Task: estimate the HSE06 result for a Si-on-Hf antisite paired with a Si-on-Hf antisite in zircon-type HfSiO₄ (charge +3, spin 3/2, about C1 symmetry, nucleus: Hf with 8 O at 2.04 to 2.33 Å, 4.05 Å from the atom with the most spin) (remark: the isotropic part lacks core polarization).
Answer: ¹⁷⁷Hf principal hyperfine coupling constant (smallest in magnitude) -8.98 MHz, ¹⁷⁷Hf principal hyperfine coupling constant (middle by magnitude) -9.42 MHz and ¹⁷⁷Hf HFC principal value A_ii (greatest in magnitude) -9.89 MHz

Task: estimate the HSE06 result for W incorporated on the Hf sublattice paired with Zr incorporated on the Hf sublattice in monoclinic HfO₂ (charge 0, spin 1, about C1 symmetry, nucleus: Hf with 7 O at 2.05 to 2.24 Å, 3.42 Å from the atom with the most spin) (remark: hardly checked against measurements for such a metal; the isotropic part lacks core polarization).
Answer: ¹⁷⁷Hf principal hyperfine coupling constant (smallest in magnitude) 4.81 MHz, ¹⁷⁷Hf principal hyperfine coupling constant (middle by magnitude) 5.21 MHz and ¹⁷⁷Hf HFC principal value A_ii (greatest in magnitude) 5.61 MHz

Task: estimate the HSE06 result for Hf incorporated on the Ge sublattice paired with Hf incorporated on the Ge sublattice in α-quartz GeO₂ (charge +1, spin 1/2, about C1 symmetry, nucleus: Hf with 5 O at 1.92 to 2.28 Å, part of the defect, 2.13 Å from the atom with the most spin) (remark: a lower, rearranged state exists; the isotropic part lacks core polarization).
Answer: ¹⁷⁷Hf principal hyperfine coupling constant (smallest in magnitude) -29.2 MHz, ¹⁷⁷Hf principal hyperfine coupling constant (middle by magnitude) -29.9 MHz and ¹⁷⁷Hf HFC principal value A_ii (greatest in magnitude) -31.2 MHz

Task: estimate the HSE06 result for Hf on Si's site next to O on N's site in beta-Si3N4 [P63/m] (charge 0, spin 1/2, on the N site with 3 Si at a mean 1.73 Å, about Cs symmetry, nucleus: Hf with 4 N at 1.99 to 2.61 Å and 1 O at 2.08 Å, part of the defect and with the most spin) (remark: hardly checked against measurements for such a metal; this charge is never the stable one; the orbital term is left out, and may be large; the isotropic part lacks core polarization).
Answer: ¹⁷⁷Hf principal hyperfine coupling constant (smallest in magnitude) -13.7 MHz, ¹⁷⁷Hf principal hyperfine coupling constant (middle by magnitude) -18.5 MHz and ¹⁷⁷Hf HFC principal value A_ii (greatest in magnitude) 22.3 MHz